DFT results

| formula | space group | case | functional | remark | result |
|---|---|---|---|---|---|
| Cs2Li14Pb3O14 | #71 | - | r²SCAN | - | electronic dielectric constant 3.62; ionic dielectric constant 7.02; index of refraction (n) 1.90; birefringence magnitude 0.073; normal-incidence reflectivity from ε∞ 0.097; electronic polarizability αe 42.2 Å³ per formula unit |
| beta-YF3-type ytterbium(III) fluoride | - | absolute temperature 300 K | r²SCAN | - | ω at 50% κph accumulation 55 cm⁻¹; ω at 90% κph accumulation 171 cm⁻¹ |
| CaZn3O4 | #8 | absolute temperature 300 K | r²SCAN | - | phonon frequency below which 50% of the heat is carried for a grain size of 100 nm 90 cm⁻¹; phonon frequency below which 90% of the heat is carried for a grain size of 100 nm 172 cm⁻¹ |
| ordered Mg0.5Cd0.5Te | #160 | - | r2SCAN+rVV10 | - | compressive thermal stress along a per unit temperature rise in a fixed cell at 300 K 0.59 MPa/K; ∂Pb/∂T at constant strain at 300 K 0.59 MPa/K; temperature derivative of thermal pressure in the c direction at 300 K 0.56 MPa/K |
| α-triniobium octabromide | - | - | r2SCAN+rVV10 | - | Nb–Br nearest-neighbor distance 2.57 Å |
| Al2SiSe | #122 | absolute temperature 600 K | r²SCAN | - | intragrain lattice thermal conductivity along a for a grain size of 100 nm 5.2 W/m·K; lattice thermal conductivity along the b axis within a single 100 nm grain 5.2 W/m·K; lattice thermal conductivity along the c axis within a single 100 nm grain 4.6 W/m·K |
| Y4N2Te2Se | #12 | electron carriers | r2SCAN + spin-orbit coupling | The undoped crystal's own electrons and holes change the coefficient by 10 μV/K or more up to 10¹⁸ per cm³ at 600 K and up to 10¹⁹ at 900 K, and the second set's often at heavier doping and lower temperature too. Those values hang on the gap, and on giving electrons and holes the same relaxation time. r2SCAN usually makes a gap too narrow. HSE06 gives these bands a gap of 1.05 eV | Seebeck coefficient (1e+18 cm⁻³ doping, 600 K) -600 uV/K; Seebeck coefficient (1e+19 cm⁻³ doping, 600 K) -428 uV/K; Seebeck coefficient (1e+20 cm⁻³ doping, 600 K) -238 uV/K; Seebeck coefficient (1e+21 cm⁻³ doping, 600 K) -55 uV/K |
| Bi2Se3 | P21/m | electrons | HSE06 + spin-orbit coupling | - | Seebeck coefficient (1e+18 cm⁻³ doping, 600 K) -462 uV/K; Seebeck coefficient (1e+19 cm⁻³ doping, 600 K) -290 uV/K; Seebeck coefficient (1e+20 cm⁻³ doping, 600 K) -148 uV/K; Seebeck coefficient (1e+21 cm⁻³ doping, 600 K) -25 uV/K |